Pb3S2Se (010) surface (P21/m), 12.0 Å film; HSE; γ_surf: 0.10 J/m²
RbNdS2 (11-20) surface (R-3m), 4.1 Å film; r²SCAN; γ_surf: 0.54 J/m²